Computed values

When CsKH2F4 (I422) is calculated with DFT (LDA) (remark: doubtful: the cell and its end members may not have kept one structure), the energy relative to the composition-weighted average of CsHF$_2$ and KHF$_2$ in their I4/mcm forms is 32.17 meV per atom.